DFT results

| formula | space group | system | method | remark | energy of formation [eV] |
|---|---|---|---|---|---|
| BaCa3Al8 | R3m, No. 160 | neutral barium antisite on the calcium site (Ba_Ca) (next to 12 Al, 3 Ba and 1 Ca), 48-atom simulation cell, with respect to the elemental phases | r2SCAN+SOC | - | 0.3 |
| Sn2Ge2S3Se5 | P3m1 | neutral Ge vacancy (next to 6 Se), 36-atom cell, from the pure elements | rVV10 | - | 1.5 |
| Bi3PS3 | P21/m | neutral Bi-on-P antisite, 28-atom cell, from the pure elements | PET-OMat-S (machine-learned potential) | - | 0.8 |
| Ta2VPd9 | P4/mmm, No. 123 | neutral tantalum monovacancy (v_Ta), 24-atom simulation cell, with respect to the elemental phases | DFT-PBEsol | not the ground state | 1.1 |
| Hf6ZrNbN8 | Cm, No. 8 | neutral zirconium antisite on the hafnium site (Zr_Hf) (site 2 of 6), 48-atom simulation cell, with respect to the elemental phases | DFT-PBEsol | - | -0.2 |
| Cu5ZnO8 | F-43m | neutral Cu vacancy (4-fold site), 28-atom cell, from the pure elements | DFT-r2SCAN | - | 3.2 |
| CdZn5S5Se | Cm, No. 8 | neutral sulfur monovacancy (V_S) (site 4 of 5), 36-atom simulation cell, with respect to the elemental phases | r2SCAN+D4 | - | 4.2 |
| MnPt5P | P4/mmm, No. 123 | neutral native phosphorus interstitial (P_i), 28-atom simulation cell, with respect to the elemental phases | PET-OMat-S (machine-learned potential) | - | 1.6 |
| Sr3Ca2Sb3 | P63/mcm, No. 193 | neutral strontium antisite on the calcium site (Sr_Ca), 32-atom simulation cell, with respect to the elemental phases | DFT-r2SCAN | - | -0.1 |
| Nb3Ni2 | I4/mmm, No. 139 | neutral nickel monovacancy (V_Ni), Nb-rich environment, 25 atoms per supercell | DFT-HSE06 | doubtful: it includes the strain energy of another functional's geometry | 1.6 |
| In7GaP7As | Pm, No. 6 | neutral indium monovacancy (V_In) (site 6 of 7), 32-atom simulation cell, with respect to the elemental phases | PET-OMat-S (machine-learned potential) | - | 3.8 |
| Rb2Zn3O4 | C2/c | neutral Zn vacancy (site 1 of 2), 36-atom cell, from the pure elements | DFT-r2SCAN | - | 4.6 |
| Pd5Sn7 | I4mm, No. 107 | neutral palladium monovacancy (V_Pd) (10-fold site), Sn-rich environment, 36 atoms per supercell | DFT-HSE06 | doubtful: it includes the strain energy of another functional's geometry | 0.4 |
| Ba2NiGe | R3m | neutral Ni vacancy, 28-atom cell, from the pure elements | DFT-r2SCAN | - | 0.4 |
| Cd3ZnS4 | P3m1, No. 156 | neutral cadmium monovacancy (V_Cd) (site 1 of 6), 48-atom simulation cell, with respect to the elemental phases | DFT-r2SCAN | - | 4.5 |
| silver(I) iodide | P63mc, No. 186 | neutral silver monovacancy (V_Ag) (site 2 of 2), I-rich environment, 32 atoms per supercell | DFT (LDA) | doubtful: it includes the strain energy of another functional's geometry | -0.1 |
| Ag5In4 | P-1 | neutral Ag vacancy (next to 6 Ag and 6 In), 36-atom cell, In-rich | DFT-HSE06 | doubtful: it includes the strain energy of another functional's geometry | 0.4 |
| Sn7ZnO8 | Amm2, No. 38 | neutral tin monovacancy (V_Sn) (site 5 of 5), 32-atom simulation cell, with respect to the elemental phases | optB88-vdW | doubtful: it includes the strain energy of another functional's geometry | 3.2 |
| CdHgC4N4S4 | P1 | neutral N vacancy, 28-atom cell, from the pure elements | DFT (LDA) | doubtful: it includes the strain energy of another functional's geometry | 3.2 |
| CdHg3Zn3Te7 | R3m, No. 160 | neutral zinc antisite on the mercury site (Zn_Hg) (site 2 of 3), 42-atom simulation cell, with respect to the elemental phases | DFT-PBEsol | - | -0.5 |
| Ta2Mn3Ge | P63/mmc | neutral Ge vacancy, 36-atom cell, from the pure elements | DFT-HSE06 | doubtful: it includes the strain energy of another functional's geometry | 2.4 |
| Cs4BeP2 | R-3m, No. 166 | neutral cesium monovacancy (V_Cs) (11-fold site), 28-atom simulation cell, with respect to the elemental phases | WC | doubtful: it includes the strain energy of another functional's geometry | 1.6 |
| Cr4SnSe8 | F-43m | neutral Cr vacancy, 26-atom cell, from the pure elements | PET-OMat-S (machine-learned potential) | - | 2.3 |
| Au4AgCu2Sn5 | P3m1, No. 156 | neutral gold monovacancy (V_Au) (site 2 of 4), 36-atom simulation cell, with respect to the elemental phases | DFT-HSE06 | doubtful: it includes the strain energy of another functional's geometry | 0.6 |
| ZrPd14Sn | P4/mmm, No. 123 | neutral palladium monovacancy (V_Pd) (site 1 of 5), 32-atom simulation cell, with respect to the elemental phases | DFT-HSE06 | doubtful: it includes the strain energy of another functional's geometry | 1.7 |
| MgPd6Ag5 | C2/m | neutral Pd vacancy (next to 7 Ag, 1 Mg and 4 Pd), 36-atom cell, from the pure elements | DFT-r2SCAN | - | 1.1 |
| Y3In4 | R-3 | neutral In vacancy (8-fold site), 28-atom cell, Y-rich | MACE-MPA-0 (machine-learned potential) | - | 0.2 |
| RbLiSiF6 | P312 | neutral O interstitial, 27-atom cell, from the pure elements | r2SCAN+D4 | - | 2.6 |
| Y3Sc2InN6 | P2/m, No. 10 | neutral indium antisite on the scandium site (In_Sc), 24-atom simulation cell, with respect to the elemental phases | DFT-PBEsol | - | 4.2 |
| Zr5Ge3N | P63/mcm | neutral Zr-on-Ge antisite, 36-atom cell, from the pure elements | rMS-RPBEl | doubtful: it includes the strain energy of another functional's geometry | 3.7 |
| TaMoSSe3 | P3m1, No. 156 | neutral tantalum monovacancy (V_Ta) (next to 3 S and 3 Se), 48-atom simulation cell, with respect to the elemental phases | PET-OMAD-S (machine-learned potential) | doubtful: it includes the strain energy of another functional's geometry | 4.6 |
| CaMn2Bi2 | P-3m1 | neutral Bi vacancy, 30-atom cell, from the pure elements | DFT (LDA) | doubtful: it includes the strain energy of another functional's geometry | 3.5 |